Computed values

When hexagonal Pt3Ta4 (P6/mmm) is calculated with MACE-MPA-0 (machine-learned potential), the wavenumber of the lowest-lying optical phonon at the Brillouin zone centre (negative if imaginary) is 57.54 cm⁻¹.
When monoclinic AsFO (Cc) ((100) plane strained biaxially by +2%) is calculated with HSE06+D3, the lattice constant a is 4.619 Å, the cell parameter along the b axis is 10.05 Å, the lattice parameter c is 4.681 Å, the crystallographic density D_x is 3.365 g/cc, the average nearest-neighbour interatomic distance is 1.773 Å and the shortest F nearest-neighbour distance is 1.778 Å.